Simulation summary

[HSE06] beta-Si3N4 (P63/m), Si on N's site next to interstitial O (remark: Si_N–O_i can rearrange into a lower defect; shallow levels aren't counted): min. stable charge state = -3 e
[r²SCAN] Hg2SnSiP4 (I-4), (110) surface, ending in P over HgSn, from the bulk band edges: E_vac − E_CBM = 4.43 eV
[r²SCAN] bixbyite In₂O₃, tungsten–carbon defect pair (WIn–CO) (remark: C_O–W_In(+6) has rearranged away from the named sites; the host may rearrange around C_O–W_In(+6); C_O–W_In(+6) may not be converged; C_O–W_In(+5) has rearranged away from the named sites; the host may rearrange around C_O–W_In(+5); C_O–W_In(+5) may not be converged; a level of C_O–W_In may be missing): E(6+/5+) - E_VBM = 0.30 eV
[r²SCAN+rVV10] monoclinic GeAsP(001) surface (P2₁, No. 4), As-terminated, with P beneath: surface energy per unit area = 0.22 J/m^2
[r²SCAN] diopside (MgCaSi₂O₆) (C2/c, No. 15), (110) slab, O-terminated, with Mg beneath: height of occupied surface states above the valence-band maximum (VBM) = 0.43 eV, E_CBM − ESS (lowest unoccupied surface state) = 0.38 eV, average surface stress (fxx + fyy)/2 (positive in tension) = 1.2 N/m
[r²SCAN with HSE06 band edges] trigonal GaScCu₂O₄ (P3̄m1, No. 164), scandium vacancy (VSc) (remark: further charges may be stable): E(2−/3−) - E_VBM = 1.10 eV, E_CBM - E(2−/3−) = 1.42 eV
[r²SCAN with HSE06 band edges] beta-CaB₄O₇, calcium vacancy (VCa): ZPL energy for electron capture by the -1 charge state = 6.43 eV, reorganisation energy λ for electron capture by a centre of charge -1 = 1.55 eV, average vibrational quantum for electron capture by a centre of charge -1 = 117 meV, S (Huang–Rhys, lower bound) for e⁻ capture at q = -1 = 13.2, classical barrier for electron capture by multiphonon emission at a center of charge -1 = 3.86 eV, emission maximum assuming radiative electron capture by a center of charge -1 = 4.89 eV
[r²SCAN+rVV10] tetragonal RuFeCa₂B₂ (P4̄m2, No. 115): exfoliation energy normalised by in-plane area = 75.4 meV/Å^2, energy per atom required to isolate a layer from the bulk = 174 meV per atom, density of states D(EF) of the free-standing layer = 0.30 per eV per atom, monolayer work function = 3.38 eV, net moment μ_net of the free-standing layer = 2.02 μB per formula unit
[r²SCAN] MgW0.5Mo0.5O4 (P2/c), random alloy: ΔHf = -2.57 eV/atom
[r²SCAN] alpha-Al₂O₃, copper–calcium defect pair (Cuᵢ–Ca(Al)): E(2+/+) - E_VBM = 0.86 eV, E(+/0) - E_VBM = 2.35 eV
[r²SCAN] Li2PdSb (F-43m), (100) surface, ending in LiPd over LiSb and, on the other side, ending in LiSb over LiPd: avg. surface energy γs = 0.90 J/m^2, half the trace of the mean surface stress tensor (tensile positive) = 0.7 N/m
[r²SCAN] cubic Al₄GeS₄ (Pa3̄, No. 205), neutral aluminum vacancy (VAl), 8c site (0.22, 0.22, 0.22), under Al-rich conditions: unrelaxed formation energy E_f = 5.02 eV, change in total magnetic moment = 0.9 Bohr magnetons
[r²SCAN] D024 Pd₃Zr (P6₃/mmc, No. 194), neutral palladium vacancy (VPd), 6g site at (0.5, 0, 0), under Pd-rich conditions: unrelaxed formation energy E_f = 2.24 eV, change in total magnetic moment = 0.0 Bohr magnetons
[HSE06] orthorhombic TeF₄(102) surface (P2₁2₁2₁, No. 19), F-terminated, with 2 F, F and Te₂F₃ beneath, from the bulk band edges: E_vac − E_CBM = 3.18 eV
[r²SCAN] mu-Co₇Mo₆(0001) surface, terminated by 3 Co, with Mo beneath and, on the other side, Mo-terminated, with Co beneath: avg. surface energy γs = 2.88 J/m^2, half the trace of the mean surface stress tensor (tensile positive) = 2.2 N/m
[r²SCAN] hexagonal MnCa₆N₅(101̄1) surface (P6₃/mcm, No. 193), Ca-terminated, with N, N, Ca, Ca and Ca beneath, from the bulk band edges: E_vac − E_CBM = 1.35 eV
[HSE06] β-TeO₃(112̄0) surface, terminated by 2 O, with O beneath, from the bulk band edges: E_vac − E_CBM = 8.41 eV
[r²SCAN] Y0.5Bi0.5VO4 (I41/amd), random alloy: cell volume per atom = 13.8 Å³ per atom
[HSE06] orthorhombic FeNaF₃(001) surface (Cmcm, No. 63), F-terminated, with Fe beneath, from the bulk band edges: VBM depth below vacuum = 5.78 eV
[r²SCAN with HSE06 band edges] Cu6TaNbSe8 (F-43m), Nb vacancy (remark: further charges may be stable): N_unpaired (q = +1) = 0.00, N_unpaired (q = 0) = 1, N_unpaired (q = -1) = 2, N_unpaired (q = -2) = 3
[r²SCAN with HSE06 band edges] monoclinic TiCu₂Se₃ (C2/m, No. 12), fluorine-on-selenium substitution (FSe), Wyckoff site 4i, x = 0.09, y = 0, z = 0.84 (remark: further charges may be stable): E(+/0) - E_VBM = 0.74 eV, E_CBM - E(+/0) = 0.10 eV
[r²SCAN] Ag6Mo10O33 (P-1), self-trapped hole: trapping energy = 0.72 eV, Et − Ev = 1.37 eV, strain energy of the distorted lattice = 0.65 eV
[r²SCAN+U] VP2O7 (Fdd2), (010) surface, ending in O over P: outward displacement of the outermost O atoms relative to the slab centre = 0.01 Å
[r²SCAN] Mn3Co (I4/mmm), (101) surface, ending in half a plane of Mn over Mn, Mn and Co: average surface stress (fxx + fyy)/2 (positive in tension) = 1.2 N/m